formula & space group & theory & result \\
\hline
Zr2Pt3S5Se5 & P3m1, #156 & HSE06+D3 & volume 22 Å³ per atom \\
KNaSr2Cl6 & R3 & HSE06 hybrid DFT & lattice constant a 7.451 Å; lattice constant c 19.75 Å; density 2.361 g/cm³; mean distance to the nearest neighbour 2.894 Å; shortest distance from Sr to its first shell of neighbours 2.870 Å; longest distance from Sr to its first shell of neighbours 2.934 Å \\